Calculations on Ti2Ta2Ru (#139) with rev-vdW-DF2 yield a density of states within about 0.2 eV of the Fermi energy of 1.211 states/eV per atom. Calculations on Cu5Al (#216) (in the Cu5Sn lattice) with MS-B86bl yield a density of states within about 0.2 eV of the Fermi energy of 0.435 states/eV per atom. Calculations on Nb4Ni (#12) (in the Nb4Pd lattice) with DFT (r2SCAN) yield a density of states within about 0.2 eV of the Fermi energy of 0.990 states/eV per atom. With LDA (VWN), we obtain for HfMoS3Te (P3m1) (at 1 GPa) a density of states within about 0.2 eV of the Fermi energy of 0.623 states/eV per atom. Calculations on WRu3In2 (#123) with DFT-LDA yield a density of states within about 0.2 eV of the Fermi energy of 0.656 states/eV per atom. With WC, we obtain for In3NAs2 (#156) (biaxially strained by +2% in the (10-10) plane) a density of states within about 0.2 eV of the Fermi energy of 0.138 states/eV per atom. With TM, we obtain for NbCoNiSi2 (#119) a density of states within about 0.2 eV of the Fermi energy of 0.558 states/eV per atom, a spin polarisation of the electronic states near the Fermi level of 26.64 % and a highest spin magnetic moment among all atomic sites of 0.385 μB. With DFT (r2SCAN), we obtain for Zr3Ga (#59) (in the Ti3Ga lattice) a density of states within about 0.2 eV of the Fermi energy of 0.913 states/eV per atom. With DFT (PBEsol), we obtain for WTi (Fd-3m) a density of states within about 0.2 eV of the Fermi energy of 1.516 states/eV per atom, a Drude ħω_p (rms average over x, y and z) of 7.208 eV and an orientation-averaged ρλ product of 4.464 10⁻¹⁶ Ω m². Calculations on CrRh2 (#194) (+2% biaxial strain parallel to (11-20), zero out-of-plane strain) with SCAN+rVV10 yield a density of states within about 0.2 eV of the Fermi energy of 0.746 states/eV per atom, an elastic strain energy of 16.99 meV atom⁻¹ and a half-trace of the in-plane stress tensor (compression negative) of 11.10 GPa. With hybrid DFT (HSE06), we obtain for CaMg2Ag3 (P4/mmm) a density of states within about 0.2 eV of the Fermi energy of 0.317 states/eV per atom. Calculations on MgMoRu2 (#123) with DFT (r2SCAN) yield a density of states within about 0.2 eV of the Fermi energy of 0.491 states/eV per atom, a mean Fermi speed of 3.887 10⁵ m/s, a Drude ħω_p (rms average over x, y and z) of 4.378 eV, a Drude plasma frequency for light polarized in the basal plane of 4.984 eV, a c-axis unscreened plasma energy of 2.796 eV and an orientation-averaged ρλ product of 13.36 10⁻¹⁶ Ω m².